First-principles data

DFT (r2SCAN) run on a-Hf–Al–La–O (18.8 at.% Hf, 14.5 at.% Al, 2.9 at.% La and 63.8 at.% O) (remark: a learned potential made the glass) finished: static relative permittivity = 14.655
DFT (r2SCAN) run on amorphous Sn41Zn40In19 oxide (remark: a learned potential made the glass) finished: static relative permittivity = 14.890
DFT (r2SCAN) run on amorphous Ga31In29Sn21Zn19 oxide (remark: a learned potential made the glass) finished: static relative permittivity = 13.580
DFT (r2SCAN) run on a-In–Ge–Al–O (26.7 at.% In, 6.6 at.% Ge, 5.4 at.% Al and 61.3 at.% O) (remark: a learned potential made the glass) finished: static relative permittivity = 13.791
DFT (r2SCAN) run on a-Zr–Hf–O–N (28 at.% Zr, 10.4 at.% Hf, 31.4 at.% O and 30.2 at.% N) (remark: a learned potential made the glass) finished: static relative permittivity = 28.731
DFT (r2SCAN) run on a-Hf–Zr–La–O (16.6 at.% Hf, 10.1 at.% Zr, 8 at.% La and 65.3 at.% O) (remark: a learned potential made the glass) finished: static relative permittivity = 21.074
DFT (r2SCAN) run on a-SiB0.341C0.756N0.341 (mass density 2.341 g cm⁻³) (remark: a learned potential made the glass) finished: static relative permittivity = 12.747
DFT (r2SCAN) run on a-Zn–Sn–Ga–O (20.9 at.% Zn, 12.1 at.% Sn, 8.8 at.% Ga and 58.2 at.% O) (remark: a learned potential made the glass) finished: static relative permittivity = 13.126
DFT (r2SCAN) run on a-Sn–Zn–In–O (17.7 at.% Sn, 14.1 at.% Zn, 7.5 at.% In and 60.7 at.% O) (remark: a learned potential made the glass) finished: static relative permittivity = 14.353
DFT (r2SCAN) run on a-In–Ga–Si–O (20.8 at.% In, 14.5 at.% Ga, 3.9 at.% Si and 60.8 at.% O) (remark: a learned potential made the glass) finished: static relative permittivity = 13.471
DFT (r2SCAN) run on a-PSeS (atomic ratio P:Se:S = 13:24:63) (remark: a learned potential made the glass) finished: static relative permittivity = 5.753
DFT (r2SCAN) run on a-In–W–Sn–O (26.6 at.% In, 5.4 at.% W, 4 at.% Sn and 64 at.% O) (remark: a learned potential made the glass) finished: static relative permittivity = 16.791
DFT (r2SCAN) run on a-Al–Nb–O (34.6 at.% Al, 3.8 at.% Nb and 61.5 at.% O) (remark: a learned potential made the glass) finished: static relative permittivity = 9.532
DFT (r2SCAN) run on a-Si–Sr–O–N (35.2 at.% Si, 6.2 at.% Sr, 22.2 at.% O and 36.3 at.% N) (remark: a learned potential made the glass) finished: static relative permittivity = 8.659
DFT (r2SCAN) run on a-Zr–Ba–O (30.1 at.% Zr, 4.9 at.% Ba and 65 at.% O) (remark: a learned potential made the glass) finished: static relative permittivity = 20.111
DFT (r2SCAN) run on a-Si–B–Mg–O (20.5 at.% Si, 12.5 at.% B, 3.7 at.% Mg and 63.4 at.% O) (remark: a learned potential made the glass) finished: static relative permittivity = 4.127